Computed values

hydroxylated α-Al2O3(0001), with 15.3 bridging OH per nm², reaction O-H* + SiF4 → O-SiF3* + HF (first ligand exchange), 1.37 nm² cell by r2SCAN+rVV10 => calculated electronic gap of the thin slab model with its surface states prior to the reaction step 4.97 eV, calculated gap between the highest occupied and lowest unoccupied levels of the reacted thin slab (surface states included, any gaseous product removed) 5.33 eV
a shorted capacitor of tetragonal (P4mm) BaTiO3 (001) between Al(001) electrodes, 16 cation planes thick, ending in TiO2 below and BaO above, fcc Al strained to fit the film, started as one domain, polarized toward the top interface, polarity named as it started by PBEsol on r2SCAN+rVV10 geometries (remark: not checked against measurements; the film split into two opposed domains, so its polarization and field are only means; an electrode reconstructed; carriers spilled into the film in r2SCAN+rVV10, so barriers and fields reflect a pinned band edge, not the interface; rough, as the potential in the film isn't linear) => internal electric field along the film normal (positive along the polarization) -1.3 MV/cm
decomposition of chemisorbed or physisorbed CH₃NC to surface-bound CH₂NC and H on Al/Ru-terminated RuAl(110) by harmonic transition-state theory on optB88-vdW//rev-vdW-DF2 (remark: the same calculation in rev-vdW-DF2 missed its lab check on barriers) => log10 k_fwd (s⁻¹) at 200 °C 3.2, log10 k_fwd (s⁻¹) at 300 °C 4.7, log10 k_fwd (s⁻¹) at 400 °C 5.8, log10 of the reverse reaction rate per site in s⁻¹ at unit coverages and 300 °C 6.4
OH⁻-induced splitting of InF₂(H₂O)-OIn(OH)₂(H₂O) (In₂O₃ model cluster) at its In–O bond under aqueous conditions, hydrolysis reaction, 3 additional explicit waters, etchant concentration 1 mol/L by LC-ωPBE-D3(BJ)/SMD//B3LYP-D4 (remark: this method missed its lab check; the metal has fewer neighbors than in many solids, so may react far more easily than its film; the metal may hold too few waters; ωB97M-V's barriers on metals are below measured ones; forms with a further bridge, which can be much lower, were left out) => activation free energy at 25 °C (largest rise from the reactants or any earlier minimum) 29.6 kJ/mol, log10 of the pseudo-first-order Eyring rate constant per bond in s⁻¹ at 25 °C and 1 mol/L etchant 7.6
amorphous In-Ga-Zn oxide (In:Ga:Zn = 4:2:3), O atom (bonded to 2 In and 1 Ga; 3.09 Å from the defect) at an O vacancy holding one H (charge -1; as H on metal; the missing O was bonded to 2 In and 1 Ga; nearest metals In at 1.8 Å, In at 1.8 Å, Ga at 2.1 Å, In at 3.1 Å and Ga at 3.2 Å) by r2SCAN meta-GGA (remark: such values missed their lab check; a learned potential made the glass; it may ionize in a larger cell; metals trap two of the electrons, and in HSE06 such forms are almost never as stable as charge +1) => ¹⁷O QCC (C_Q) 5.18 MHz, ηQ 0.20
*MoI₂ + *H → *MoI + *HI on Mo(111) by harmonic transition-state theory on RPBE//rev-vdW-DF2 => log₁₀(k1/s⁻¹), forward step, per site with θ = 1 for each adsorbed reactant, T = 200 °C -13.6, log₁₀(k1/s⁻¹), forward step, per site with θ = 1 for each adsorbed reactant, T = 300 °C -8.9, log₁₀(k1/s⁻¹), forward step, per site with θ = 1 for each adsorbed reactant, T = 400 °C -5.6, log10 of the reverse reaction rate per site in s⁻¹ at unit coverages and 300 °C 11.7
Ge [Fd3̄m, no. 227], cleavage fracture on (111) planes, fracture between adjacent planes of atoms initially 2.46 Å apart by r2SCAN meta-GGA => largest magnetic moment on any atom after rigid separation by 1.9 Å 0.23 μ_B, largest magnetic moment on any atom after rigid separation by 2.6 Å 0.27 μ_B, largest magnetic moment on any atom after rigid separation by 3.6 Å 0.28 μ_B, max. atomic magnetic moment (rigid cleavage, fully separated) 0.28 μ_B
aqueous [Pt(C2H8N2)2]²⁺, square planar, singlet, ligand bound by 4 amine N; ligand, in any protonation state: ethylenediamine by ωB97M-V/SMD//B3LYP-D4 with 12 explicit outer waters => sum of IAO charges on the outer-shell water molecules 0.20 e